DFT results

When an H atom (of a hydroxyl; nearest O at 0.993 and 2.55 Å; its O has Zn at 1.96 Å (which has 4 O), Zn at 2.00 Å (5 O), In at 2.20 Å (6 O); H at 1.54 Å) at two interstitial H from a split H2 (charge 0; as one H on metal and a hydroxyl; the metals nearest to either H are Zn at 1.6 Å, Zn at 2.4 Å, Zn at 2.4 Å, Zn at 2.5 Å and In at 2.6 Å) in amorphous In-Zn oxide (In:Zn = 1:2) is calculated with r2SCAN (remark: such values missed their lab check, which had only other elements; a learned potential made the glass), the ²H C_Q is 0.211 MHz and the quadrupolar asymmetry parameter ηQ is 0.06.